Simulation summary

Compound; Space group; Case; Method; Median optical excitation energy [eV]
TiSnO4; No. 29; (2,2) superlattice; DFT-HSE06; 8.478
ScGaN2; Pmc21; -; r2SCANh; 7.164
tetragonal perovskite BaTiO3; -; -; mBEEF; 7.052
ZrSnSi2O8; I-4; 1 + 1 superlattice; MGGAC; 10.93